With HSE06, we obtain for NaAlAsH [P6$_{3}$mc] (uniaxially strained by +2% along [11$\bar{2}$0], zero transverse strain) a calculated band gap of 2.66 eV.